{"compound": "amorphous La61Si39 oxide", "method": "r²SCAN+rVV10", "remark": "a learned potential made the glass; this method failed its lab check; its conductivities tend to be low", "Allen-Feldman thermal conductivity at 300 K [W/(m K)]": 0.635, "thermal diffusivity at 300 K [mm²/s]": 0.308}
{"compound": "a-Si–Sb–Te (7 at.% Si, 32 at.% Sb and 61 at.% Te)", "method": "r²SCAN+rVV10", "remark": "a learned potential made the glass; this method failed its lab check; its conductivities tend to be low", "Allen-Feldman thermal conductivity at 300 K [W/(m K)]": 0.147, "thermal diffusivity at 300 K [mm²/s]": 0.129}
{"compound": "non-crystalline Ga₁₅.₅In₁₁.₇Ge₅.₇Sn₄.₉O₆₂.₁", "method": "r²SCAN+rVV10", "remark": "a learned potential made the glass; this method failed its lab check; its conductivities tend to be low", "Allen-Feldman thermal conductivity at 300 K [W/(m K)]": 0.795, "thermal diffusivity at 300 K [mm²/s]": 0.316}
{"compound": "non-crystalline SiCOH (atomic ratio Si:C:O:H = 19:53:9:19, mass density 2.348 g cm⁻³)", "method": "r²SCAN+rVV10", "remark": "a learned potential made the glass; this method failed its lab check; its conductivities tend to be low", "Allen-Feldman thermal conductivity at 300 K [W/(m K)]": 1.00, "thermal diffusivity at 300 K [mm²/s]": 0.525}
{"compound": "non-crystalline GeTeSe (atomic ratio Ge:Te:Se = 6:45:49)", "method": "r²SCAN+rVV10", "remark": "a learned potential made the glass; this method failed its lab check; its conductivities tend to be low", "Allen-Feldman thermal conductivity at 300 K [W/(m K)]": 0.135, "thermal diffusivity at 300 K [mm²/s]": 0.112}
{"compound": "non-crystalline Si₂₂.₁Al₁₁B₂.₅O₆₄.₄", "method": "r²SCAN+rVV10", "remark": "a learned potential made the glass; this method failed its lab check; its conductivities tend to be low", "Allen-Feldman thermal conductivity at 300 K [W/(m K)]": 0.872, "thermal diffusivity at 300 K [mm²/s]": 0.502}
{"compound": "non-crystalline BCN (atomic ratio B:C:N = 20:63:17, mass density 2.877 g cm⁻³)", "method": "r²SCAN+rVV10", "remark": "a learned potential made the glass; this method failed its lab check; its conductivities tend to be low", "Allen-Feldman thermal conductivity at 300 K [W/(m K)]": 1.99, "thermal diffusivity at 300 K [mm²/s]": 0.912}
{"compound": "non-crystalline Al₁₇.₈Lu₁₄.₇Hf₆.₂O₆₁.₂", "method": "r²SCAN+rVV10", "remark": "a learned potential made the glass; this method failed its lab check; its conductivities tend to be low", "Allen-Feldman thermal conductivity at 300 K [W/(m K)]": 0.744, "thermal diffusivity at 300 K [mm²/s]": 0.313}